{"compound": "NaLaNiCuAs₂", "space_group": "P6̄m2", "system": "biaxially strained by +1.6% in the (0001) plane", "method": "HSE06", "computed band gap [eV]": 0.0}
{"compound": "Ga2Si2S5O", "space_group": "Cm", "method": "mTASK", "electron band mass [mₑ]": 0.54}